DFT results

MnK₂Se₂ in Ibam, #72 by DFT-r2SCAN → density 3.22 g/cm³, energy above competing phases -39 meV/atom, cohesive energy 3.30 eV/atom
V₅Ge in P4₂/mmc, #131 by DFT-r2SCAN → volume 13.3 Å³ per atom
AgZn2InTe4 in I-4, temperature: 900, bands: hse06, carriers: electrons, doping: 19 by phonons at Γ and the response to a field (r2SCAN) → static permittivity, as AMSET was given it 11.5, polar phonon's effective energy 22 meV
RbGeH in P2₁/m, #11 by DFT-r2SCAN → density 3.45 g/cm³, energy above competing phases 4 meV/atom
Hf₃Se₂ in I4/mmm, #139 by r2SCAN+rVV10 → formation energy -1.08 eV per atom
CaSn2As2 in R-3m by r2SCAN+rVV10 → formation energy -0.63 eV per atom
HfZrS2 in R-3m by r2SCAN+rVV10 → spin polarisation of the current, negative for the minority spin 0.00 %, root-mean-square Fermi velocity 8.95 10⁵ m/s, lowest plasma frequency of any direction 8.42 eV, resistivity times mean free path 6.4 10⁻¹⁶ Ω m², resistivity times mean free path, along the best axis 6.3 10⁻¹⁶ Ω m², resistivity times mean free path, along the worst axis 6.6 10⁻¹⁶ Ω m²
Y5Sc4Ga4 in I4/m by DFT-r2SCAN → formation energy -0.48 eV per atom
Ti₃Sr₂O₈ in C2/m, #12 by DFT-HSE06 (remark: without LO-TO splitting) → highest zone-center phonon frequency 707 cm⁻¹
Zn₃HgS₄ in Pmn2₁, #31 by r2SCANh → net magnetic moment 0.00 μB per atom
RuCoSrO₅ in C2/c, #15 by DFT-r2SCAN → depth of absorption at 30.4 nm by TDDFT 15.4 nm, depth of absorption at 58.4 nm by TDDFT 9.2 nm, reflectance at 30.4 nm by TDDFT 1.39 %, reflectance at 58.4 nm by TDDFT 5.8 %
Al₄FeMn in P4/mmm, #123 by r2SCAN, with independent particles → film's extinction coefficient k at 248 nm 2.93, film's refractive index n at 248 nm 2.32
MoZrN in P4/nmm, #129 by phonons alone in r2SCAN, at 300 K → mean free path of electrons at 300 K in r2SCAN 7.2 nm
ZnBeGe₂As₄ in I4̄, #82 by DFT-r2SCAN → lattice thermal conductivity in its best direction at 300 K by the Boltzmann equation in r2SCAN 28.86 W/(m K)
grossite (Al₄CaO₇) by DFT-r2SCAN → lattice thermal conductivity along a at 300 K by the Boltzmann equation in r2SCAN 8.83 W/(m K), lattice thermal conductivity along b at 300 K by the Boltzmann equation in r2SCAN 7.98 W/(m K), lattice thermal conductivity along c at 300 K by the Boltzmann equation in r2SCAN 11.79 W/(m K), free path beyond which half of the heat is carried at 300 K by the Boltzmann equation in r2SCAN 39.3 nm, mean lattice thermal conductivity with one isotope of each element at 300 K by the Boltzmann equation in r2SCAN 9.69 W/(m K), share of the heat-carrying phonons' scattering that is by four-phonon collisions at 300 K by the Boltzmann equation in r2SCAN 6.9 %
Ba₅Si₈O₂₁ in Cc, #9 by DFT-r2SCAN → shear modulus 33 GPa, Young's modulus 84 GPa
orthorhombic TiY₂O₅ in Pnma, #62 by Boltzmann equation in r2SCAN → share of the lattice thermal conductivity that is tunnelling between modes at 300 K by the Boltzmann equation in r2SCAN 7.27 %, ratio of the best direction's lattice thermal conductivity to the worst's at 300 K by the Boltzmann equation in r2SCAN 1.69, lattice thermal conductivity in its worst direction at 300 K by the Boltzmann equation in r2SCAN 6.30 W/(m K), mean width of the phonons, as a share of their frequency, at 300 K by the Boltzmann equation in r2SCAN 1.97 %, mean lattice thermal conductivity in r2SCAN at 300 K 7.9 W/(m K)
Sc6Sn2O in P-3m1, (20-21) surface by DFT-r2SCAN → surface energy 1.15 J/m²
Sn₂SrO₃ in Pcca, #54 by r2SCAN+rVV10 → formation energy -2.00 eV per atom
Y3Rh6Ga5 in Pmmn by DFT-r2SCAN → net magnetic moment 0.00 μB per atom
Nd2Zn2Ga3 in Cmcm by anisotropic Eliashberg theory in r2SCAN → superconducting temperature by anisotropic Eliashberg theory in r2SCAN 0.1 K
BaCdGeTe4 in Ama2 by r2SCAN+rVV10 → density 5.41 g/cm³, energy above competing phases 19 meV/atom, cohesive energy 3.31 eV/atom
CuSr₂TeO₆ in I4/m, #87 by r2SCAN+U+rVV10 → share of the heat-carrying phonons' scattering that is by four-phonon collisions at 300 K by the Boltzmann equation in r2SCAN+U 12.0 %, free path beyond which half of the heat is carried at 300 K by the Boltzmann equation in r2SCAN+U 13.8 nm
Ti₃ZrN in Pm3̄m, #221 by DFT-r2SCAN → density 5.43 g/cm³, energy above competing phases 137 meV/atom, cohesive energy 5.66 eV/atom, states at Fermi level 0.85 per eV per atom